[GGA-PBE] FeB-type SiTi (Pnma), (100) face, d_slab = 13.1 Å: DOS near EF (about ±0.2 eV) = 0.552 states/eV per atom
[r²SCAN] C49 Si2Zr: DOS near EF (about ±0.2 eV) = 0.210 states/eV per atom
[DFT-LDA] Ti3Se4 (P63/m), (0001) surface, 7.1 Å film: DOS near EF (about ±0.2 eV) = 0.906 states/eV per atom
[optB88-vdW] CoFe2Pd (Cmcm): DOS near EF (about ±0.2 eV) = 0.720 states/eV per atom, spin polarization around the Fermi energy = -59.36 %, largest on-site spin moment = 2.691 Bohr magnetons
[GGA-PBE] NbRu2Ta (P4/mmm), (110) face, d_slab = 6.4 Å: DOS near EF (about ±0.2 eV) = 0.880 states/eV per atom
[GGA-PBEsol] BaSi (Cmcm), (100) face, d_slab = 4.9 Å: DOS near EF (about ±0.2 eV) = 0.996 states/eV per atom
[r²SCAN] GaInTe2 (R-3m), (11-20) face, d_slab = 6.4 Å: DOS near EF (about ±0.2 eV) = 0.270 states/eV per atom
[DFT-LDA] NiPtSi2 (Pmn2_1): DOS near EF (about ±0.2 eV) = 0.252 states/eV per atom
[DFT-LDA] CuZn (R-3m), (11-20) face, d_slab = 5.2 Å: DOS near EF (about ±0.2 eV) = 0.336 states/eV per atom
[rev-vdW-DF2] PtSeTe (P3m1): DOS near EF (about ±0.2 eV) = 0.344 states/eV per atom, average electron speed at the Fermi level = 5.105 10⁵ m/s
[GGA-PBEsol] Cu2Sb-type AlGeMn, (001) face, d_slab = 5.8 Å (remark: doubtful): DOS near EF (about ±0.2 eV) = 0.434 states/eV per atom, spin polarization around the Fermi energy = 23.11 %
[GGA-PBE] AuCuSn2, (10-10) thin film, ~7 Å thick, outermost Sn replaced by Bi (remark: doubtful): DOS near EF (about ±0.2 eV) = 0.376 states/eV per atom